Calculated properties

According to DFT (r2SCAN), yttrium dodecaboride in Fm-3m, No. 225 has a plasma energy of 5.4 eV, a root mean square Fermi speed of 1.09 ×10⁶ m/s, a coupling weighted logarithmic mean phonon energy of 45 meV, a coupling weighted root mean square phonon energy of 63 meV, a lambda times mean square phonon energy of 1100 meV² and a phonon energy below which half of lambda lies of 43 meV.
At the DFT (r2SCAN) level, PdP<sub>3</sub>O<sub>9</sub> in P-1, No. 2 shows a volume of 14.0 Å³ per atom.
At the DFT (r2SCAN) level, chalcopyrite CuBS<sub>2</sub> shows a strongest Raman line of 351 cm-1, a strongest Raman line percent of area of 30, a strongest Raman line efficiency of 610 ×10⁻⁹ per cm per sr, a total Raman efficiency of 2000 ×10⁻⁹ per cm per sr and a mean electronic permittivity of 7.79.
According to DFT (r2SCAN), the Mn(2p) photoemission peak of Ga<sub>5</sub>Mn<sub>2</sub>Sc in I4/mmm, No. 139 (reference: ferromagnetic MnP, in space group 62) has a binding energy from the Fermi level of 638.41 eV, a binding energy shift of -0.29 eV, an initial state part of the shift of -0.61 eV and a screening part of the shift of 0.32 eV.